Simulation summary

Formula, Space group, System, Method, Remark, Result
monolayer Ga2Se3 in the α-In2Se3 structure, -, "at -2% biaxial strain, in a form with both metals fourfold, on the polar form's lattice", r2SCAN+rVV10, not checked against measurements, E − E_polar 70.15 meV per 5-atom cell
otherwise clean GaN(10-10), -, "reaction N2H4(g) + C2H5* → N2H3* + C2H6(g) (exchange with a surface group; the molecule's H atom bonds to the surface group's C atom, and the rest of the molecule stays on the surface) at a surface Ga atom, a neighbouring N bears H, 1.32 nm² cell", transition-state theory on r2SCAN+rVV10, not checked against measurements, "lg(r/s⁻¹) per free surface site, gas → TS, 1 Torr, 700 °C 2.1; lg(r/s⁻¹) per free surface site, gas → TS, 1 Torr, 900 °C 2.1; lg(r/s⁻¹) per free surface site, gas → TS, 1 Torr, 1100 °C 2.1; lg(k/s⁻¹), adsorbed state → TS, at 700 °C 3.6; lg(k/s⁻¹), adsorbed state → TS, at 900 °C 5.3; lg(k/s⁻¹), adsorbed state → TS, at 1100 °C 6.6"
alpha-calcium fluoride, -, "Ag hopping between interstitial positions, path: the lowest for long-range travel, charge 0", PBEsol, the supercell may bias an open shell's anisotropy; not checked against measurements, "lowest eigenvalue of the saddle-point elastic dipole tensor relative to the orientation-averaged ground state (positive for lattice expansion) -3.0 eV; second-largest eigenvalue of the migration dipole tensor P_sad − ⟨Pgs⟩, ground state averaged over its orientations, positive sign for dilation -0.1 eV; largest principal value of the saddle-point elastic dipole tensor relative to the orientationally averaged ground-state dipole tensor (positive for lattice expansion) 3.9 eV"
HfO2, Pca21, "C on O's site next to N on O's site, charge -1, at a 4-fold site of O, C1 symmetry, atom: the defect's C, with 1 N, 4 Hf and 1 O as neighbours", r2SCAN, -, maximum eigenvalue of the atom's 3×3 on-site Hessian block (all other atoms frozen) 23.2 eV/Å²; second-largest eigenvalue of the single-atom Hessian (all other atoms frozen) 19.3 eV/Å²; self-force constant along the softest principal axis with the rest of the lattice frozen 11.7 eV/Å²
reaction Ru(CH2CHCH2)2(cod)* → Ru(CH2CHCH2)(CH2CCH2)(cod)* + H* on Ru(0001) precovered with 10.1 H per nm², -, "1.59 nm² cell, cod: 1,5-cyclooctadiene", optB88-vdW//rev-vdW-DF2, the same calculation in rev-vdW-DF2 missed its lab check on clean surfaces' barriers; the search may have missed a lower arrangement of the layer, activation barrier relative to the adsorbed reactant 0.99 eV
amorphous In-Ga mixed oxide with a molar In-to-Ga ratio of 1:5, -, "O atom (bonded to 3 Ga; 2.77 Å from the defect) at an O vacancy (charge 0; the missing O was bonded to 3 Ga; nearest metals Ga at 1.4 Å, Ga at 1.7 Å, Ga at 2.1 Å, Ga at 3.1 Å and Ga at 3.6 Å)", LAK on r2SCAN geometries, "such values missed their lab check; a learned potential made the glass; the sign means little, as η is near 1", ¹⁷O C_Q -2.67 MHz
the reaction SiH2SiH2* → 2 SiH2* on Si-terminated Mo3Si(110) precovered with 5.9 O per nm², -, 1.35 nm² cell, harmonic transition-state theory on optB88-vdW//rev-vdW-DF2, "the same calculation in rev-vdW-DF2 missed its lab check on clean surfaces' barriers; an adsorbate has partly split; the saddle has no imaginary mode on a rigid slab; the layer rearranges into a higher form than its reference, and a lower one may exist", log10 kf(200 °C) in s⁻¹ 9.0; log10 kf(300 °C) in s⁻¹ 9.6; log10 kf(400 °C) in s⁻¹ 10.1
missing O atom near the interface of amorphous Hf0.5Zr0.5O2 with amorphous SiO2, -, "1.2 Å into the amorphous Hf0.5Zr0.5O2 from interface 1, total charge 0, reaction: the O vacancy + H2 → 2 H on its cations", RPBE, one path at one site in one model; the H2 is bound to the site; the start differs between HSE06 and r2SCAN; not checked against measurements, "EIS − E(site⁰) − E(H2, gas) 0.85 eV"
EtCpH adsorbed on Rh(100), -, EtCpH: 1-ethylcyclopentadiene, RPBE//rev-vdW-DF2, the same calculation in rev-vdW-DF2 missed its lab check, "surface binding energy of the adsorbate, Eb (negative if bound) -0.78 eV; formation energy (reference species: CH4(g), H2(g)) 7.17 eV"
Al3Pd2, #164, "(11-20) cleavage, D513, separation between layers spaced 2.11 Å, each face exposing Pd and Al", r2SCAN, -, cohesive stress at a rigid separation of 1.4 Å 12.0 GPa; cohesive stress at a rigid separation of 1.9 Å 6.17 GPa; cohesive stress at a rigid separation of 2.6 Å 1.96 GPa; cohesive stress at a rigid separation of 3.6 Å 0.43 GPa
zinc oxide (ZnO), -, "Mg_Zn–Li_Zn complex, charge 0, spin 1/2, about Cs symmetry, nucleus: Zn with 4 O at 1.94 to 2.01 Å, 2.01 Å from the atom with the most spin, mean of 2 alike", HSE06, -, zinc-67 nuclear quadrupole coupling constant (NQCC) 18.1 MHz; quadrupolar asymmetry parameter ηQ 0.41; ∫(ρ↑ − ρ↓) dV over the atom's Voronoi cell 0.007 electrons; s-projected spin magnetization within the atom's PAW sphere -0.005 electrons; spin-up minus spin-down p occupation in the atom's PAW sphere -0.006 electrons; integrated d spin density inside the atomic PAW sphere 0.019 electrons
an O vacancy near the interface of monoclinic HfO2(001) on amorphous SiO2, -, 5.9 Å into the monoclinic HfO2 from interface 1, HISS, one site in one model; the same calculation in HSE06 missed its lab check, (+2/+1) charge transition level above the VBM of monoclinic HfO2 4.14 eV; (+1/0) charge transition level above the VBM of monoclinic HfO2 4.69 eV; (0/-1) charge transition level above the VBM of monoclinic HfO2 6.19 eV; (-1/-2) charge transition level above the VBM of monoclinic HfO2 6.38 eV
tungsten diselenide (WSe2), -, "knocked-on selenium atom, 2H polytype, bonded to 3 W, 150-atom supercell at 0 K, r2SCAN+rVV10 lattice, recoil along [0.7 0.3 -1 0.48], 31° off a bond direction, passing 0.9 Å from the Se atom 4.6 Å ahead, single trajectory at 67.5 eV recoil", HSE06 on r2SCAN geometries, not checked against measurements, E_stored (relaxed defect configuration) 6.89 eV
ordered In0.25Al0.75As, #215, "point defect C_In, ordered phase of the alloy", r2SCAN, -, carbon Bader net charge at a total defect charge of +1 -0.81 e; carbon Bader net charge at a total defect charge of 0 -0.66 e; carbon Bader net charge at a total defect charge of -1 -0.54 e
reaction Ir(MeCp)(cod)* + O* → Ir(MeCp)* + cyclo[CH(O)CH2CH2CHCHCH2CH2CH]* on Ir(111) precovered with 5.0 O per nm², -, "1.61 nm² cell, cod: 1,5-cyclooctadiene", rev-vdW-DF2, DFT didn't follow the whole path, length of the breaking Ir-C bond in the transition state 2.13 angstrom; C-O bond length in the transition state (forming bond) 3.29 angstrom; magnitude of the TS imaginary frequency with the slab atoms held fixed 147 1/cm; net Bader charge on the adsorbate in the activated complex -0.16 e; ZPE correction to the forward barrier -0.10 eV
exchange reaction Si(CH3)4(g) + GeH4(g) → SiH(CH3)3(g) + GeH3CH3(g), -, -, PW6B95-D3(BJ)//ωB97X-D3(BJ), not checked against measurements, heat of reaction ΔH at 298 K 17.4 kJ mol⁻¹
bare β-Ga2O3(010), -, "reaction H2 → H* + H* (dissociative adsorption), cell cross-section 1.37 nm² parallel to the surface", transition-state theory on ωB97M-V//r2SCAN+rVV10, r2SCAN+rVV10 missed its lab check on barriers, "lg(r/s⁻¹) per free surface site, gas → TS, 1 Torr, 100 °C 3.9; lg(r/s⁻¹) per free surface site, gas → TS, 1 Torr, 200 °C 3.7; lg(r/s⁻¹) per free surface site, gas → TS, 1 Torr, 300 °C 3.7; lg(r/s⁻¹) per free surface site, gas → TS, 1 Torr, 400 °C 3.6; lg(k/s⁻¹), adsorbed state → TS, at 100 °C 10.2"
amorphous-phase In2O3, -, "reaction In-O + HCl → In-Cl + H-O of one molecule with one In-O bond, at a 2.24 Å In–O bond taken as representative, attacked In coordinated to 6 O, leaving O to 4 In at angles of 90°, 110° and 167° to the bond, FS", r2SCAN+rVV10, a learned potential made the glass; other bonds change too; the molecule falls apart with no barrier, q_Bader(attacked In) 1.87 e; atoms-in-molecules (AIM) net charge of the leaving oxygen -1.30 e; Bader charge of the molecule-derived Cl -0.65 e; q_Bader(transferred H) 0.59 e
gas-phase RhCl(PF3) + HBr → RhHBrCl(PF3) oxidative addition transition state, -, triplet pathway, ωB97X-D3(BJ), -, imaginary frequency magnitude 251 1/cm; Hirshfeld group charge Q of the atoms originating from the first reactant 0.06 e; excess of spin-up over spin-down electrons on the first reactant's atoms 1.79
rutile germanium dioxide, -, "vanadium at the Ge position, charge 0, spin 1/2, about D2h symmetry, nucleus: O with 3 Ge at 1.87 to 1.92 Å, 3.45 Å from the atom with the most spin, mean of 4 alike", HSE06, -, smallest-magnitude principal value of the ¹⁷O hyperfine tensor -1.54 MHz; principal component of A(¹⁷O) with the second-largest magnitude -1.96 MHz; largest-magnitude principal value of the ¹⁷O hyperfine tensor -3.24 MHz; core contribution to the ¹⁷O Fermi contact term 0.27 MHz
Sc2Al, P63/mmc, "antisite disorder, long-range order parameter 0.76, where 1 is ordered and 0 random", PBEsol, -, crystallographic density Dx 3.12 g/cm^3; (V − V_perfect)/V_perfect at equal number of lattice sites (uncertainty ≥ 0.5 pp) 0.2 %
Si on Hf's site near the interface of Hf0.5Zr0.5O2/SiO2 on Si(001), -, "0.9 Å into the amorphous Hf0.5Zr0.5O2 from interface 2, the first interface of SiO2 with Hf0.5Zr0.5O2, at a site bonded to 6 O, Fermi level at the VBM of Si, against Si and hcp Hf", HISS, one site in one model; not converged with the cell's size; a hybrid's energy for a metal is a doubtful reference; not checked against measurements, formation energy for a defect charge of 0 2.18 eV
amorphous SiO2 with 1.4 × 10¹⁴ free OH groups/cm², -, "etch step (*O)SiF3 + HCl(g) → *OH + SiClF3(g) (HCl breaking the last Si-O back bond; once the site has reacted with 2 HF), Si site with initial Si-F bond lengths of 1.56, 1.57 and 1.58 Å and Si-O of 1.59 Å, cleavage of the 1.59 Å bond, 1.45 nm² surface cell", r2SCAN+rVV10, "this method missed its lab check on barriers; one patch of a glass that a learned potential made; one site of one small amorphous model; the surface is metastable, as it has a lower form", "reaction barrier measured from the adsorbed initial state 1.26 eV; barrier height relative to the separated reactants 0.84 eV; activation energy of the reverse reaction starting from the adsorbed products 0.80 eV; largest forward energy span between any two states of the reaction profile, including desorption 1.26 eV"
amorphous In-Ga-Zn oxide (In:Ga:Zn = 1:1:2), -, "O atom (bonded to 1 In and 2 Ga at 1.85 to 2.24 Å), defect-free, quenched sample 7", LAK on r2SCAN geometries, such values missed their lab check; a learned potential made the glass, ¹⁷O C_Q 4.15 MHz